First-principles data

We ran phonons alone in r2SCAN, at 300 K on Li4ZnGa in Cmcm and found that its electron mean free path λ at 300 K (r2SCAN) is 6.6 nm.
We ran phonons alone in r2SCAN, at 300 K on LaGeSb in Cmcm and found that its electron mean free path λ at 300 K (r2SCAN) is 10.7 nm.
When K2AgAu in Cmcm is calculated with phonons alone in r2SCAN, at 300 K, the electron mean free path λ at 300 K (r2SCAN) is 16.6 nm.
When CaZnGe in P63/mmc is calculated with phonons alone in r2SCAN, at 300 K, the electron mean free path λ at 300 K (r2SCAN) is 7.0 nm.
When Pd5Se2 in C2/c is calculated with phonons alone in r2SCAN, at 300 K, the electron mean free path λ at 300 K (r2SCAN) is 2.2 nm.
When Sc6Te2Se in C2/m is calculated with phonons alone in r2SCAN, at 300 K, the electron mean free path λ at 300 K (r2SCAN) is 4.1 nm.
When Sc4ZrN4 in I4/m is calculated with phonons alone in r2SCAN, at 300 K, the electron mean free path λ at 300 K (r2SCAN) is 8.7 nm.
When 1T-iridium ditelluride is calculated with phonons alone in r2SCAN, at 300 K, the electron mean free path λ at 300 K (r2SCAN) is 3.7 nm.